Calculated properties

r²SCAN predicts that NaBa3BiO6 in R-3c, No. 167 (at 300 K) has a median free path (heat carriers) of 35 nm, a median speed (heat carriers) of 2.3 km/s and a median lifetime (heat carriers) of 13 ps.
r2SCAN+U predicts that Mn2Pt2O7 in Fd-3m, No. 227 (at 300 K) has a median free path (heat carriers) of 44 nm, a median speed (heat carriers) of 3.4 km/s and a median lifetime (heat carriers) of 10 ps.
r²SCAN gives Ba2MgIrO6 in Fm-3m, No. 225 (at 300 K) a median free path (heat carriers) of 52 nm, a median speed (heat carriers) of 3.0 km/s and a median lifetime (heat carriers) of 16 ps.
r2SCAN+rVV10 gives MgSn5Te6 in C2/m (at 300 K) a median free path (heat carriers) of 10 nm, a median speed (heat carriers) of 1.5 km/s and a median lifetime (heat carriers) of 4.9 ps.
r²SCAN gives MgCuP in Pnma, No. 62 (at 300 K) a median free path (heat carriers) of 24 nm, a median speed (heat carriers) of 2.9 km/s and a median lifetime (heat carriers) of 7.6 ps.
r²SCAN predicts that CuZnP2O7 in P-1, No. 2 (at 600 K) has a median free path (heat carriers) of 11 nm, a median speed (heat carriers) of 2.9 km/s and a median lifetime (heat carriers) of 3.1 ps.
r²SCAN gives Y2GeO5 in P21/c, No. 14 (at 300 K) a median free path (heat carriers) of 38 nm, a median speed (heat carriers) of 3.3 km/s and a median lifetime (heat carriers) of 8.9 ps.
r²SCAN predicts that Ca2Hf3S8 in C2/m, No. 12 (at 300 K) has a median free path (heat carriers) of 71 nm, a median speed (heat carriers) of 2.3 km/s and a median lifetime (heat carriers) of 28 ps.